1. zircon (ZrSiO$_{4}$), O-site N complexed with Zr-site La: PBE0 (remark: La_Zr–N_O(+4) may not be converged; the host may rearrange around La_Zr–N_O(+4); N_O(+5) can rearrange into a lower defect; N_O(+5) may not be converged; the host may rearrange around N_O(+5)) binding energy (positive if they attract) (La_Zr(-1) + N_O(+5) → La_Zr–N_O(+4)) 1.27 eV